PET-OMat-S (machine-learned potential) run on Ni₄Al₂BiSb (Pm, #6), +1% uniaxial strain parallel to [001] finished: E_strain = 0.411 meV/atom, uniaxial tensile stress (negative in compression) = 0.860 GPa
SevenNet-l3i5 (machine-learned potential) run on ordered W₀.₅Mo₀.₅S₂, freestanding sheet, both in-plane lattice constants changed by +1.5% finished: E_strain = 6.589 meV/atom, mean in-plane stress (σxx + σyy)/2 (negative in compression) = 2.337 N/m
MACE-MPA-0 (machine-learned potential) run on ZrSiC₂ (P3m1, #156), +2% biaxial strain in (0001), no Poisson relaxation finished: E_strain = 10.49 meV/atom, direction-averaged in-plane stress σip (positive for tension) = 5.945 GPa
DFT-PBE run on ordered Zn₀.₂₅Cd₀.₇₅O (P4̄3m, #215), -1% isotropic strain within the (001) plane finished: E_strain = 0.580 meV/atom, direction-averaged in-plane stress σip (positive for tension) = -0.580 GPa